compound & space group & case & theory & remark & surface energy γ [J/m²] & experimental value \\
\hline
MoB4 & Immm & (110) surface, 5.1 Å film & LDA & doubtful: it includes the strain energy of another functional's geometry & 2.39 & - \\
cubic CaB$_{6}$ (calcium hexaboride) & Pm$\bar{3}$m & (110) surface, 8.8 Å thick film & PBEsol & doubtful: it includes the strain energy of another functional's geometry & 3.10 & - \\
titania(B) & C2/m & (001) surface, 6.3 Å thick film & PBEsol & - & 0.54 & TiO2 (rutile, P42/mnm): mean surface energy = 2.2 J/m² (calorimetry) \\
tellurium-I(0001) slab & - & 9.9 Å thick film & PET-MAD-S 1.6 (machine-learned potential) & - & 0.42 & - \\
Al2CoCu & P4/mmm & (110) surface, 6.0 Å film & PBE & doubtful: it includes the strain energy of another functional's geometry & 1.53 & - \\
trigonal Ti$_{2}$NbAl$_{3}$ intermetallic & P$\bar{3}$m1 & (10$\bar{1}$0) surface, 3.9 Å thick film & PBE & doubtful: it includes the strain energy of another functional's geometry & 1.85 & - \\
cubic MgLiBi intermetallic & F$\bar{4}$3m & (110) surface, 4.6 Å thick film & PBEsol & doubtful: the cells may differ in a second way, such as a distortion that only some of them made, so their differences needn't come from the stated change & 0.26 & - \\
RbO & Immm & (100) surface, 8.3 Å film & PBEsol & - & 0.41 & - \\
orthorhombic W$_{2}$MoSi$_{6}$ (tungsten molybdenum silicide) & Fmmm & (001) surface, 13.7 Å thick film & r²SCAN & doubtful: it includes the strain energy of another functional's geometry & 2.42 & - \\
HfO2 & P21212 & (010) surface, 10.3 Å film & LDA & doubtful: it includes the strain energy of another functional's geometry & 3.20 & - \\
orthorhombic PdNiSi$_{2}$ (palladium nickel silicide) & Pmm2 & (110) surface, 9.1 Å thick film & SevenNet-l3i5 (machine-learned potential) & - & 0.80 & - \\
hexagonal ordered Hf$_{0.25}$Zr$_{0.75}$(11$\bar{2}$0) slab & P$\bar{6}$m2 & 7.9 Å thick film & SevenNet-0 (machine-learned potential) & - & 1.55 & - \\
trigonal Al$_{6}$C$_{3}$SeS$_{2}$(10$\bar{1}$0) slab & P31m & 5.2 Å thick film & PBE & doubtful: it includes the strain energy of another functional's geometry & 1.29 & - \\
rhombohedral AlBAs$_{2}$(11$\bar{2}$0) slab & R3m & 5.5 Å thick film & LDA & - & 0.73 & - \\
B31 nickel monosilicide(001) slab & - & 8.4 Å thick film & AM05 & doubtful: it includes the strain energy of another functional's geometry & 2.23 & - \\
hexagonal Li$_{2}$AuP (lithium gold phosphide) & P6$_{3}$/mmc & (0001) surface, 7.8 Å thick film & PBEsol & doubtful: it includes the strain energy of another functional's geometry & 0.45 & - \\
BeF2 & P6222 & (10-11) surface, 13.3 Å film & SevenNet-l3i5+D3(BJ) (machine-learned potential) & - & 0.65 & - \\
tetragonal TaTe$_{4}$ (tantalum tetratelluride) & P4/mcc & (110) surface, 18.4 Å thick film & PBEsol & - & 0.30 & - \\
trigonal SnPb$_{2}$SeTe$_{2}$(10$\bar{1}$0) slab & P$\bar{3}$m1 & 11.5 Å thick film & PET-OMAD-S (machine-learned potential) & - & 0.44 & - \\
TaNbC2 & C2/m & (100) surface, 11.0 Å film & PBE & doubtful: it includes the strain energy of another functional's geometry & 3.25 & - \\
Ni3Al4 & C2/m & (001) surface, 13.7 Å film & EAM (force field) & - & 1.64 & - \\
WMoO4 & Cmmm & (100) surface, 10.5 Å film & PBEsol & - & 1.95 & - \\
MnFeNi2 & P4mm & (110) surface, 5.2 Å film & PBE & - & 2.11 & - \\
LiAg2Cd & Fm-3m & (110) surface, 7.0 Å film & revPBE+D3(BJ) & doubtful: it includes the strain energy of another functional's geometry & 1.33 & - \\
Fe2PtNi & Pmmm & (110) surface, 6.3 Å film & PBEsol & - & 2.23 & - \\
orthorhombic TiNbO$_{4}$ (titanium niobium oxide) & Cmmm & (010) surface, 10.2 Å thick film & r²SCAN & doubtful: it includes the strain energy of another functional's geometry & 0.70 & - \\
CoB & Pnma & (100) surface, 10.2 Å film & LDA & doubtful: it includes the strain energy of another functional's geometry & 3.72 & - \\
TiSnO4 & I-4m2 & (100) surface, 3.9 Å film & PBEsol+U & doubtful: it includes the strain energy of another functional's geometry & 0.77 & - \\
hexagonal MgFeB$_{4}$ (magnesium iron boride) & P6/mmm & (11$\bar{2}$0) surface, 6.0 Å thick film & SevenNet-l3i5 (machine-learned potential) & - & 1.57 & - \\
monoclinic Al$_{4}$GeO$_{8}$(001) slab & C2/m & 15.1 Å thick film & rigid-ion Morse (force field) & - & 2.41 & - \\
orthorhombic TiTaSiGe(100) slab & Pmn2$_{1}$ & 3.5 Å thick film & PET-MAD-S 1.6 (machine-learned potential) & - & 1.79 & - \\
hexagonal close-packed nickel(0001) slab & - & 4.0 Å thick film & ADP (force field) & - & 1.86 & Ni (Fm-3m): mean surface energy = 2.28 J/m² \\